Simulation summary

Mg segregated at the Σ5 (310)[001] symmetric tilt grain boundary in fcc Ir, one solute atom per 0.94 nm² | DFT-r2SCAN (remark: this method missed its lab check) | segregation energy at the preferred site with respect to the substitutional position in bulk Ir (negative = exothermic) -0.62 eV
α-quartz SiO2(0001) with 9.7 geminal silanols per nm², after adding 2.8 HF per nm², one impact of a neutral 25 eV Ar atom, incident along the normal, aimed at a point 0.1 Å from the highest Si atom, on a line that passes 1.57 Å from H 1.6 Å above the top and 1.78 Å from O 1.6 Å above the top, slab at 0 K, depths below the host's highest atom, negative above it | r2SCAN molecular dynamics (remark: the total energy wasn't well conserved; one trajectory, not a mean) | potential energy gained by the system at time 1.2 fs -0.02 eV | potential energy gained by the system at time 7.1 fs 0.07 eV | potential energy gained by the system at time 13 fs 0.64 eV | potential energy gained by the system at time 19 fs 2.04 eV | potential energy gained by the system at time 25.2 fs 2.85 eV | potential energy gained by the system at time 31.6 fs 5.57 eV
TaB2 (tantalum diboride) (P6/mmm), K diffusion by exchange with a vacancy, on Ta's site, paired with a vacancy of Ta | optB86b-vdW on r2SCAN geometries (remark: the same calculation in r2SCAN missed its lab check) | activation energy for diffusion with a frozen-in vacancy concentration 6.35 eV
hydroxylated m-HfO2(-111) with 2.3 terminal and 2.3 bridging OH groups per nm², band of the O-H stretch of hydrogen-bonded OH bonded to two Hf (the highest in wavenumber of 3 such; one mode per cell) at the reacting site after the step O-H* + TaCl5 → O-TaCl4* + HCl, 1.3 nm² cell | DFT-PBEsol (remark: not checked against measurements; the product may have lower forms; rough, from few k-points) | total in-plane IR intensity per cell (both components added) 1700 km/mol
unsupported 6-cation-layer ZrO2 (-111) slab cleaved from the monoclinic P21/c phase, bare, doped with 1 Zn for Zr and 1 O vacancy per 44 Å² cell, dopants in the middle layers | r2SCAN+rVV10 (remark: not checked against measurements) | average effective coordination number of Zn 4.5 | average length of the bonds formed by zinc 2.073 angstrom | average Bader charge of Zn 1.36 e | separation of the closest Zn–V_O pair 2.27 angstrom | mean Δ(bond vector) far from dopants 0.05 angstrom
homogeneous gas-phase silylation step VCl4 + SiH2Cl2 → V(SiHCl2)Cl3 + HCl | PBE0-D3(BJ)//ωB97X-D3(BJ) (remark: not checked against measurements; spin-contaminated) | activation enthalpy ΔH‡ at 298 K for the doublet pathway from isolated reactants 139.9 kJ mol⁻¹
otherwise clean GaAs(110), reaction H* + H* → H2(g) (recombinative desorption) at two bonded surface atoms (In-H and As-H), 1.35 nm² cell | r2SCAN+rVV10 | TS distance between the two H atoms that become bonded 1.18 angstrom | transition-state interatomic distance of the In–H bond broken in the reaction 1.86 angstrom | transition-state interatomic distance of the As–H bond broken in the reaction 1.80 angstrom | lower bound on the size of the imaginary frequency along the reaction coordinate at the TS 1192 cm-1
amorphous ternary oxide containing indium and gallium in a mole ratio of 1 to 5, O atom (bonded to 3 Ga; to 4 Ga without the defect; 3.36 Å from the defect) at an O vacancy holding two H (charge 0; as two H on metals; the missing O was bonded to 1 In and 2 Ga; nearest metals Ga at 2.0 Å, In at 2.0 Å, Ga at 2.4 Å, Ga at 3.0 Å and Ga at 3.2 Å) | DFT-r2SCAN (remark: not checked against measurements; a learned potential made the glass; with the core hole its sign may differ) | initial-state ΔBE(O 1s) vs. the O mean in the defect-free film 0.38 eV | O 1s binding energy shift without final-state effects, relative to the same atom in the absence of the defect -0.05 eV
amorphous ternary oxide containing gallium and zinc in a mole ratio of 5 to 1, O atom (bonded to 2 Ga and 1 Zn; 3.88 Å from the defect) at interstitial H (charge +1; as a hydroxyl; nearest metals Ga at 2.4 Å, Ga at 2.5 Å, Ga at 2.7 Å, Ga at 3.1 Å and Ga at 3.4 Å) | HSE06 on r2SCAN geometries (remark: such values missed their lab check; a learned potential made the glass; includes a lasting rearrangement of the glass) | nuclear quadrupole coupling constant C_Q of ¹⁷O 6.04 MHz
reaction Ti(N(CH3)2)2Cl2* + Si* → Ti(N(CH3)2)2Cl* + SiCl* on Si/Ti-terminated Ti5Si3(0001) | rev-vdW-DF2 (remark: this method missed its lab check; the program warned about an electronic state; the barrier may be far too high, as the path may not begin at the reactant's lowest pose; only an estimate, as no saddle converged) | barrier height from the separately adsorbed reactants 0.92 eV
HfZrO4 (hafnium zirconate) (Pc), N_O-Y_Hf complex, polar orthorhombic phase, Hf and Zr in alternate (001) planes, charge +3, at a 3-fold site of O, C1 symmetry, atom: the defect's N, with 2 O, 2 Zr and 1 Y as neighbours | DFT-r2SCAN | on-site force constant along the stiffest axis (all other atoms fixed) 41.4 eV/Å² | second-largest eigenvalue of the single-atom Hessian (all other atoms frozen) 32.6 eV/Å² | lowest eigenvalue of the single-atom Hessian (all other atoms frozen) 9.80 eV/Å²
Si (elemental silicon), Sb_Si-Si_i complex, net spin 1 μB at charge 0 and 0 μB at charge -1 | HISS (remark: it has rearranged away from the named sites) | ΔQ (0/-1) 1.02 amu^½ Å | maximum atomic displacement between charge states 0 and -1 0.07 angstrom
C–N bond scission in CN* to give C* and N* on Mo(321) at a precoverage of 9.0 C/nm², 1.11 nm² cell | harmonic transition-state theory on optB88-vdW//rev-vdW-DF2 (remark: the same calculation in rev-vdW-DF2 missed its lab check on clean surfaces' barriers; the surface itself rearranges; the search may have missed a lower arrangement of the layer; may include a further rebuilding of the surface) | 200 °C forward rate constant, log10(k/s⁻¹) -2.4 | 300 °C forward rate constant, log10(k/s⁻¹) 0.3 | 400 °C forward rate constant, log10(k/s⁻¹) 2.2 | lg(k_rev/s⁻¹) at 300 °C, site-normalised, unit coverages -4.2
AlN (aluminium nitride), Ga_Al-Zn_Al complex, charge +1, spin 1, about Cs symmetry, nucleus: Al with 4 N at 1.87 to 1.90 Å, 3.75 Å from the atom with the most spin, mean of 2 alike | PBEsol on HSE06 geometries | ²⁷Al CQ 2.74 MHz | spin density integrated over the atom's Voronoi cell 0.002 electrons
unmodified ruthenium (0001), ordered monolayer of the thiol C6HF5S (R-SH → RS* + ½ H2, R = pentafluorophenyl), 3.97 molecules per nm², 2 per cell | rev-vdW-DF2 (remark: this kind of calculation missed its lab check; such changes were mostly too negative) | overlayer-induced change in work function ΔW -0.16 eV
the gas-phase protolysis InCl3 + (CH3)3CNH2 → In((CH3)3CNH)Cl2 + HCl | r2SCAN-D4//ωB97X-D3(BJ) | molar reaction enthalpy ΔrH at T = 298 K 82.6 kJ mol⁻¹
amorphous InGaZnO_x (In/Ga/Zn molar ratio 3/1/1), O atom (bonded to 3 In and 1 Ga at 1.86 to 2.54 Å), defect-free, quenched sample 8 | HSE06 on r2SCAN geometries (remark: such values missed their lab check; a learned potential made the glass) | nuclear quadrupole coupling constant C_Q of ¹⁷O 3.96 MHz
Ni in place of Si at the Σ = 5 (310) symmetric tilt grain boundary (tilt axis [001]) in fluorite CoSi2, one solute atom per 0.89 nm² | DFT-PBEsol (remark: not checked against measurements; the fracture surfaces are metastable) | effect of solute on work of separation, per solute atom, Rice-Wang (positive = cohesion-enhancing, negative = embrittling), ground-state solute site on either fracture surface -0.57 eV
β-Si3N4(0001) with 6.0 NH2/nm² and 6.0 NH/nm², band of the bend of NH bonded to two Si (mixed with the antisymmetric Si-N stretch of NH bonded to two Si; the 2nd highest in wavenumber of 3 such; one mode per cell) at the reacting site before the step N-HfCl3* + NH3 → N-HfCl2(NH2)* + HCl (earlier: HfCl4 binds at N-H and loses Cl as HCl), 1.5 nm² cell | rev-vdW-DF2 (remark: such values missed their lab check in r2SCAN+rVV10) | harmonic frequency 1140 cm-1
HfSSe/SnS2 heterobilayer (top/bottom) in AbC/BaC stacking, upper layer Se-Hf-S bottom to top, sites lettered from the bottom, anions in capitals, strained to a common lattice | rev-vdW-DF2 (remark: not checked against measurements; sensitive to the choice of valence shells) | stacking energy ΔE_stack relative to the AbC AcB registry -8.10 meV per unit cell | distance from the top atomic plane of the lower layer to the bottom atomic plane of the upper layer 3.006 angstrom
amorphous ternary oxide containing indium and gallium in a mole ratio of 3 to 1, O atom (bonded to 4 In at 2.12 to 2.29 Å), defect-free, quenched sample 7 | HSE06 on r2SCAN geometries (remark: such values missed their lab check; a learned potential made the glass) | nuclear quadrupole coupling constant C_Q of ¹⁷O -1.89 MHz
amorphous In-Ga-Zn oxide (In:Ga:Zn = 1:1:2), Zn atom (neighbours O at 1.87, 1.90 and 2.05 Å; nearest metal In at 2.78 Å; 2.41 Å from the defect) at an O vacancy holding one H (charge 0; as H on metal; the missing O was bonded to 1 In, 1 Ga and 2 Zn; nearest metals In at 1.6 Å, Zn at 2.3 Å, Zn at 2.4 Å, Ga at 2.4 Å and Ga at 3.5 Å) | HSE06 on r2SCAN geometries (remark: a learned potential made the glass; this form is never the stable one in HSE06) | atomic s spin population ρs in the PAW sphere 0.022 electrons | α minus β p-electron population in the atom's PAW sphere 0.037 electrons | spin-up minus spin-down d occupation in the atom's PAW sphere 0.018 electrons
reactant complex of the gas-phase abstraction Rh(Me-amd)(CO)2 + Br → Rh(CH3NC(CH3)NCH2)(CO)2 + HBr, doublet; Me-amd: N,N'-dimethylacetamidinate | ωB97M-V//ωB97X-D3(BJ) (remark: not checked against measurements) | ΔH(298 K) relative to separated reactants -140.9 kJ mol⁻¹
monoclinic ZrO2 (P21/c), Pt on Zr's site, net spin 0 μB at charge 0 and 1 μB at charge -1 | DD-r2SCAN (remark: one charge is never the lowest (negative U); the host also self-traps holes; such values missed their lab check) | Eem for hole capture at q = -1 (vertical, if radiative) 2.07 eV | vertical optical transition energy for hole ionization at q = 0 5.08 eV
amorphous ternary oxide containing indium and zinc in a mole ratio of 2 to 1, O atom (bonded to 2 In and 1 Zn; 3.26 Å from the defect) at an O vacancy with one H 2.5 Å away (charge -1; as H on metal; the missing O was bonded to 4 In; the metals nearest to the vacant site are In at 1.6 Å, In at 1.9 Å, In at 2.4 Å, In at 2.6 Å and Zn at 3.6 Å) | DFT-r2SCAN (remark: not checked against measurements; a learned potential made the glass; it may ionize in a larger cell; metals trap two of the electrons, and in HSE06 such forms are almost never as stable as charge +1; without the cell's charged background, about 0.2 eV higher per unit of positive charge; with the core hole its sign may differ) | initial-state ΔBE(O 1s) vs. the O mean in the defect-free film 0.30 eV | O 1s binding energy shift without final-state effects, relative to the same atom in the absence of the defect 0.27 eV
short-circuited W(110)/Pca2_1-ZrO2(001)/W(110) heterostructure, 8 cation planes thick, bcc W strained to fit the film, abrupt single-domain model, polarization counted from cubic fluorite, with 1/2 O added for each outermost cation at its top interface, polarized away from the top interface | HSE06 band edges on the r2SCAN+rVV10 line-up (remark: this method missed its lab check) | φBn at the interface where P points from the electrode into the film 1.93 eV | electron barrier height for polarization directed toward the interface 2.33 eV | hole barrier height for polarization directed away from the interface 3.62 eV | Φp (P pointing toward the interface) 3.22 eV
the aqueous cleavage of the Si-H bond of Si(SiH3)(OH)2-H (a cluster model of silicon) by HF with H3O⁺, 3 further explicit waters, etchant at 1 mol/L, its parts already together, an alternative to the lowest path found, associative path | LC-ωPBE-D3(BJ)/SMD//B3LYP-D4 (remark: this method missed its lab check) | overall free-energy barrier ΔG‡ (25 °C, largest climb from the reactants or any earlier minimum) 76.1 kJ mol⁻¹
GaN (gallium mononitride), Cd_Ga-Si_Ga complex, charge +1, spin 1/2, about C1 symmetry, nucleus: Cd with 4 N at 2.13 to 2.27 Å, part of the defect, 2.27 Å from the atom with the most spin | PBEsol on HSE06 geometries (remark: the isotropic part lacks core polarization) | A_iso(¹¹¹Cd) 136 MHz | axial hyperfine parameter b of ¹¹¹Cd (defined by A∥ = a + 2b) -28.7 MHz
bare Cu2O (111) substrate, C atom (in C13H17HfO; bonded to 3 H and C; one of 2 alike) of reacted Hf(MeCp)2Me(OMe) (split into C13H17HfO (on O) and CH3 (on Cu)), coverage 0.81 per nm² | r2SCAN ΔSCF on r2SCAN+rVV10 geometries (remark: not checked against measurements; another termination may be more stable; the surface is metastable, as it has a lower form; includes a rearrangement of the slab; other products may be lower) | core-level C 1s binding-energy shift (relative to C bonded to 3 H and C in gaseous Hf(MeCp)2Me(OMe)) -0.33 eV | initial-state part of the C 1s shift (relative to C bonded to 3 H and C in gaseous Hf(MeCp)2Me(OMe)) 1.01 eV | final-state (screening) part of the C 1s shift (relative to C bonded to 3 H and C in gaseous Hf(MeCp)2Me(OMe)) -1.34 eV
reconstructed F-terminated amorphous Al2O3, one impact of a neutral 5 eV H atom, incident along the normal, aimed at a point 0.1 Å from the highest Al atom, on a line that passes 0.84 Å from F 1.3 Å above the top and 0.10 Å from Al at the top, slab at 0 K | r2SCAN molecular dynamics (remark: not checked against measurements; one trajectory, not a mean; a learned potential made the glass) | reflected H kinetic energy 4.28 eV | final-to-initial energy ratio of scattered H 85.6 % | H reflection angle (from the surface normal) 55 degrees | angle between the incoming and outgoing velocity vectors of the reflected hydrogen 125 degrees
amorphous ternary oxide containing gallium and zinc in a mole ratio of 1 to 2, Zn atom (neighbours O at 1.94, 1.98 and 2.02 Å; H at 1.60 Å; nearest metal Zn at 2.65 Å; 1.6 Å from the defect) at an O vacancy holding one H (charge -1; as H on metal; the missing O was bonded to 1 Ga and 2 Zn; nearest metals Zn at 1.3 Å, Zn at 2.0 Å, Ga at 2.7 Å, Ga at 3.2 Å and Ga at 3.4 Å) | DFT-r2SCAN (remark: such values missed their lab check; a learned potential made the glass; metals trap two of the electrons, and in HSE06 such forms are almost never as stable as charge +1) | zinc-67 quadrupolar coupling C_Q 18.9 MHz | electric field gradient asymmetry parameter 0.73
amorphous In-Ga-Zn oxide (In:Ga:Zn = 2:3:1), In atom (bonded to 5 O and 1 H; to 6 O without the defect; 2.25 Å from the defect) at an O vacancy holding one H (charge +1; as H on metal; the missing O was bonded to 1 In and 2 Ga; nearest metals Ga at 1.8 Å, In at 2.2 Å, Ga at 2.5 Å, Ga at 3.4 Å and Ga at 3.8 Å) | LAK on r2SCAN geometries (remark: such values missed their lab check, which had only other elements; a learned potential made the glass) | ¹¹⁵In quadrupolar coupling constant C_Q 142 MHz